Computed values

[anisotropic Eliashberg theory in PBEsol] HfTiN₂ (I4₁/amd): anisotropic Eliashberg Tc = 12.0 K
[anisotropic Eliashberg theory in PBEsol] Y₄GeS₃ (R3̄m): anisotropic Eliashberg Tc = 0.1 K
[anisotropic Eliashberg theory in PBEsol] Cu₂SbS₄ (P3̄m1): anisotropic Eliashberg Tc = 1.9 K
[anisotropic Eliashberg theory in PBEsol] Ti3Ta2Sb (P4/mmm): anisotropic Eliashberg Tc = 5.0 K
[anisotropic Eliashberg theory in PBEsol] BaLaIn₂ (Cmmm): anisotropic Eliashberg Tc = 1.2 K
[anisotropic Eliashberg theory in PBEsol] ZrBeB (P63/mmc): anisotropic Eliashberg Tc = 0.7 K
[anisotropic Eliashberg theory in PBEsol] LaPdHg (P6̄2m): anisotropic Eliashberg Tc = 0.5 K
[anisotropic Eliashberg theory in PBEsol] NbTcSb (F4̄3m): anisotropic Eliashberg Tc = 13.6 K
[anisotropic Eliashberg theory in PBEsol] Pt2HfAl (P63/mmc): anisotropic Eliashberg Tc = 0.0 K
[anisotropic Eliashberg theory in PBEsol] LaIrAs (I4₁md): anisotropic Eliashberg Tc = 4.7 K; vs lab value: superconducting temperature = 3.1 K
[anisotropic Eliashberg theory in PBEsol] PdTeSe (P2₁3): anisotropic Eliashberg Tc = 3.9 K
[anisotropic Eliashberg theory in PBEsol] AlHf₃N₂ (P6₃/mmc): anisotropic Eliashberg Tc = 0.4 K
[anisotropic Eliashberg theory in PBEsol] ZrWRe (Imma): anisotropic Eliashberg Tc = 0.9 K
[anisotropic Eliashberg theory in PBEsol] Ba₂Cd (I4/mmm): anisotropic Eliashberg Tc = 0.3 K
[anisotropic Eliashberg theory in PBEsol] LuRu₂Ge₂ (I4/mmm): anisotropic Eliashberg Tc = 0.2 K
[anisotropic Eliashberg theory in PBEsol] Pd₂AgH₂ (P3̄m1): anisotropic Eliashberg Tc = 0.2 K
[anisotropic Eliashberg theory in PBEsol] LaReSi₂ (Cmcm): anisotropic Eliashberg Tc = 0.9 K
[anisotropic Eliashberg theory in PBEsol] CaLaRh2P2 (Imm2): anisotropic Eliashberg Tc = 7.1 K
[anisotropic Eliashberg theory in PBEsol] LaY (R3̄m): anisotropic Eliashberg Tc = 3.1 K; vs lab value: LaY (phase not stated): superconducting temperature = 1.7 K
[anisotropic Eliashberg theory in PBEsol] LiSr2PdH6 (P4/mmm): anisotropic Eliashberg Tc = 1.9 K
[anisotropic Eliashberg theory in PBEsol] LaAl₃ (lanthanum trialuminide) (Pm3̄m): anisotropic Eliashberg Tc = 0.8 K
[anisotropic Eliashberg theory in PBEsol] Ti₂NbIn (Fm3̄m): anisotropic Eliashberg Tc = 0.4 K
[anisotropic Eliashberg theory in PBEsol] Li₂Mg₃As₃ (I4̄m2): anisotropic Eliashberg Tc = 0.7 K
[anisotropic Eliashberg theory in PBEsol] CaPdBi (F4̄3m): anisotropic Eliashberg Tc = 0.4 K